Calculated properties

CCSD(T)//ωB97X-D3(BJ) gives the gas-phase reaction Ti(NH2)2Cl2 + NH3 → Ti(NH2)3Cl + HCl (remark: the same calculation in ωB97M-V missed its lab check on transition metals' reaction enthalpies) a ΔrH(298 K) of 76.2 kJ/mol.
CCSD(T)//ωB97X-D3(BJ) gives the gas-phase reaction Al(C2H5)I2 + HI → AlI3 + C2H6 a ΔrH(298 K) of -138.5 kJ/mol.
CCSD(T)//ωB97X-D3(BJ) predicts that the gas-phase reaction WO2Cl2 + CH3CH2OH → WO2(CH3CH2O)Cl + HCl (remark: the same calculation in ωB97M-V missed its lab check on transition metals' reaction enthalpies) has a ΔrH(298 K) of -7.4 kJ/mol.
ωB97M-V//ωB97X-D3(BJ) predicts that the gas-phase reaction SiBr2(NH2)2 + NH3 → SiBr(NH2)3 + HBr has a ΔrH(298 K) of 23.9 kJ/mol, a reaction Gibbs energy ΔrG at 100 °C and 1 bar of 24.6 kJ/mol, a reaction Gibbs energy ΔrG at 200 °C and 1 bar of 24.5 kJ/mol, a reaction Gibbs energy ΔrG at 300 °C and 1 bar of 24.2 kJ/mol and a reaction Gibbs energy ΔrG at 400 °C and 1 bar of 23.7 kJ/mol.
CCSD(T)//ωB97X-D3(BJ) predicts that the bimolecular oxidative-addition reaction between RhCl3(g) and H2S(g) producing RhH(SH)Cl3(g) (remark: the same calculation in ωB97M-V missed its lab check on transition metals' reaction enthalpies; a ground state's spin is unsure; a species has a lower, rearranged form) has a ΔrH(298 K) of 0.6 kJ/mol.
CCSD(T)//ωB97X-D3(BJ) predicts that InCl3 + (CH3)2NNH2 → In(CH3N(CH3)NH)Cl2 + HCl (protonolysis, gas phase) has a ΔrH(298 K) of 72.6 kJ/mol.
PW6B95-D3(BJ)//ωB97X-D3(BJ) gives the gas-phase reaction RuCl3I + HI → RuCl2I2 + HCl (remark: the same calculation in ωB97M-V missed its lab check on transition metals' reaction enthalpies; a ground state's spin is unsure) a ΔrH(298 K) of -41.5 kJ/mol.
PBE0-D3(BJ)//ωB97X-D3(BJ) gives the gas-phase ligand exchange GaF3 + Si(CH3)3(N(CH3)2) → Ga(N(CH3)2)F2 + SiF(CH3)3 (remark: not checked against measurements) a ΔrH(298 K) of -74.1 kJ/mol.
PW6B95-D3(BJ)//ωB97X-D3(BJ) gives the vapor-phase ligand metathesis of MoF6 with GeH4 giving MoHF5 and GeH3F (remark: not checked against measurements) a ΔrH(298 K) of 59.5 kJ/mol.
ωB97M-V//ωB97X-D3(BJ) gives the gas-phase insertion RhCl3 + SiF2 → Rh(SiClF2)Cl2 (remark: this method missed its lab check on transition metals' reaction enthalpies; a ground state's spin is unsure) a ΔrH(298 K) of -305.9 kJ/mol, a reaction Gibbs energy ΔrG at 100 °C and 1 bar of -248.8 kJ/mol, a reaction Gibbs energy ΔrG at 200 °C and 1 bar of -233.0 kJ/mol, a reaction Gibbs energy ΔrG at 300 °C and 1 bar of -217.3 kJ/mol and a reaction Gibbs energy ΔrG at 400 °C and 1 bar of -201.7 kJ/mol.
ωB97M-V//ωB97X-D3(BJ) gives the Ta(CH3)3Cl + GeH3Cl abstraction channel of the gas-phase Ta(CH3)3Cl2 + GeH3 reaction (remark: this method missed its lab check on transition metals' reaction enthalpies; strong spin-orbit coupling is left out) a ΔrH(298 K) of 9.7 kJ/mol, a reaction Gibbs energy ΔrG at 100 °C and 1 bar of -2.4 kJ/mol, a reaction Gibbs energy ΔrG at 200 °C and 1 bar of -6.3 kJ/mol, a reaction Gibbs energy ΔrG at 300 °C and 1 bar of -10.4 kJ/mol and a reaction Gibbs energy ΔrG at 400 °C and 1 bar of -14.5 kJ/mol.
ωB97M-V//ωB97X-D3(BJ) predicts that the gas-phase oxidative addition Ru(cod)(CO)2 + Si2H6 → Ru(SiH3)2(cod)(CO)2 (cod: 1,5-cyclooctadiene) (remark: this method missed its lab check on transition metals' reaction enthalpies) has a ΔrH(298 K) of -185.4 kJ/mol, a reaction Gibbs energy ΔrG at 100 °C and 1 bar of -113.1 kJ/mol, a reaction Gibbs energy ΔrG at 200 °C and 1 bar of -93.7 kJ/mol, a reaction Gibbs energy ΔrG at 300 °C and 1 bar of -74.4 kJ/mol and a reaction Gibbs energy ΔrG at 400 °C and 1 bar of -55.3 kJ/mol.
PW6B95-D3(BJ)//ωB97X-D3(BJ) gives the gas-phase protonolysis of (MeCp)Rh(chd) by N2H4, giving Rh(NH2NH)(chd) and MeCpH (MeCpH: 1-methylcyclopentadiene, chd: 1,3-cyclohexadiene) (remark: the same calculation in ωB97M-V missed its lab check on transition metals' reaction enthalpies) a ΔrH(298 K) of 147.6 kJ/mol.
PBE0-D3(BJ)//ωB97X-D3(BJ) gives the gas-phase protolysis SiHBr3 + H2 → SiH2Br2 + HBr a ΔrH(298 K) of 74.2 kJ/mol.
ωB97M-V//ωB97X-D3(BJ) gives the gas-phase reaction TiCl4 + CH3SH → Ti(CH3S)Cl3 + HCl (remark: this method missed its lab check on transition metals' reaction enthalpies) a ΔrH(298 K) of 44.3 kJ/mol, a reaction Gibbs energy ΔrG at 100 °C and 1 bar of 43.9 kJ/mol, a reaction Gibbs energy ΔrG at 200 °C and 1 bar of 44.3 kJ/mol, a reaction Gibbs energy ΔrG at 300 °C and 1 bar of 44.7 kJ/mol and a reaction Gibbs energy ΔrG at 400 °C and 1 bar of 45.1 kJ/mol.
ωB97M-V//ωB97X-D3(BJ) gives the gas-phase reaction of IrCl(CO)3 with Al(N(CH3)2)3 giving Ir(N(CH3)2)(CO)3 and Al(N(CH3)2)2Cl by ligand exchange (remark: not checked against measurements) a ΔrH(298 K) of 20.4 kJ/mol, a reaction Gibbs energy ΔrG at 100 °C and 1 bar of 16.7 kJ/mol, a reaction Gibbs energy ΔrG at 200 °C and 1 bar of 15.7 kJ/mol, a reaction Gibbs energy ΔrG at 300 °C and 1 bar of 14.8 kJ/mol and a reaction Gibbs energy ΔrG at 400 °C and 1 bar of 13.8 kJ/mol.
PW6B95-D3(BJ)//ωB97X-D3(BJ) predicts that the SiHCl2 + GeH3Cl abstraction channel of the gas-phase SiHCl3 + GeH3 reaction has a ΔrH(298 K) of 47.5 kJ/mol.
PW6B95-D3(BJ)//ωB97X-D3(BJ) predicts that the vapor-phase ligand metathesis of NbH3F2 with BH3 giving NbH4F and BH2F (remark: not checked against measurements) has a ΔrH(298 K) of 76.8 kJ/mol.
ωB97M-V//ωB97X-D3(BJ) gives the gas-phase ligand exchange VOCl3 + SiH(CH3)3 → VH(O)Cl2 + SiCl(CH3)3 (remark: not checked against measurements) a ΔrH(298 K) of 3.3 kJ/mol, a reaction Gibbs energy ΔrG at 100 °C and 1 bar of -1.9 kJ/mol, a reaction Gibbs energy ΔrG at 200 °C and 1 bar of -3.4 kJ/mol, a reaction Gibbs energy ΔrG at 300 °C and 1 bar of -5.0 kJ/mol and a reaction Gibbs energy ΔrG at 400 °C and 1 bar of -6.6 kJ/mol.
ωB97M-V//ωB97X-D3(BJ) gives the vapor-phase ligand metathesis of TiHI3 with AlH3 giving TiH2I2 and AlH2I (remark: not checked against measurements) a ΔrH(298 K) of 28.2 kJ/mol, a reaction Gibbs energy ΔrG at 100 °C and 1 bar of 17.8 kJ/mol, a reaction Gibbs energy ΔrG at 200 °C and 1 bar of 14.2 kJ/mol, a reaction Gibbs energy ΔrG at 300 °C and 1 bar of 10.4 kJ/mol and a reaction Gibbs energy ΔrG at 400 °C and 1 bar of 6.4 kJ/mol.
PBE0-D3(BJ)//ωB97X-D3(BJ) (ωB97X-V for some structures) predicts that the gas-phase reaction Ru(cymene) + Si(OH)4 → RuH(OSi(OH)3)(cymene) (second reactant: a molecular model of a silanol, in a model with no Si-H; surface modeled: silica; cymene: p-cymene) (remark: not checked against measurements; the new group bends back onto the metal, which a surface may not allow) has a ΔrH(298 K) of -192.9 kJ/mol.
CCSD(T)//ωB97X-D3(BJ) gives the vapor-phase ligand metathesis of Ir(CH2CHCH2)(CO)3 with Zn(C2H5)2 giving Ir(C2H5)(CO)3 and Zn(CH2CHCH2)(C2H5) (remark: not checked against measurements) a ΔrH(298 K) of 53.9 kJ/mol.
PBE0-D3(BJ)//ωB97X-D3(BJ) predicts that the Ga(C2H4)(C2H5)2 + NH3 abstraction channel of the gas-phase Ga(C2H5)3 + NH2 reaction has a ΔrH(298 K) of -75.6 kJ/mol.
r²SCAN-D4//ωB97X-D3(BJ) predicts that the gas-phase abstraction Al(CH3CH(CH3)O)(CH3)2 + H → Al(CH3CH(CH2)O)(CH3)2 + H2 has a ΔrH(298 K) of -20.2 kJ/mol.